crystal, system, theory, remark, initial-state O 1s binding-energy shift (relative to its element's mean in the defect-free film) [eV], initial-state O 1s binding-energy shift (relative to the same atom without the defect) [eV]
amorphous InGaZnO4, "O atom (bonded to 2 In and 1 Ga; 2.57 Å from the defect) at interstitial H (charge -1; as H on metal; nearest metals In at 1.9 Å, In at 2.0 Å, Ga at 3.2 Å, Ga at 3.3 Å and Ga at 3.4 Å)", r²SCAN, "not checked against measurements; a learned potential made the glass; usually not the lowest form at this charge; includes a lasting rearrangement of the glass; without the cell's charged background, about 0.2 eV higher per unit of positive charge; with the core hole its sign may differ", -0.47, -0.28